Task: estimate the dielectric-dependent PBE0 result for a Ta₀.₆Si₀.₄O₁.₄N₀.₆/4H-SiC stack (remark: a learned potential made the glass).
Answer: computed insulator gap 4.491 eV

Q: What does r2SCAN+rVV10 give for the Hf(101̄1)/B₄C(010) interface (remark: this method failed a lab check: work of separation)?
A: The work of separation is 5.23 J/m².

Task: estimate the HSE06 + spin-orbit coupling result for the interface of Al₀.₃₁₂₅Ga₀.₆₈₇₅N with GaN, coherently strained to (0001)-oriented GaN.
Answer: electron barrier from the first layer into the second -0.333 eV, computed first layer's gap 3.795 eV and computed second layer's gap 3.223 eV

Task: estimate the r2SCAN+rVV10 result for the SiC(111)A [F4̄3m]/cubic GaN(111)B heterojunction, fit 4 (remark: not checked against measurements).
Answer: valence offset (film less substrate) 1.11 eV and conduction offset (film less substrate) 0.65 eV
Experiment gives the interface of GaN with SiC a valence band offset of 0.48 eV (in size, (0001) face, type II, capacitance-voltage). Experiment gives the interface of SiC with GaN a conduction band offset of 0.62 eV (in size, on 6H-SiC, type-II).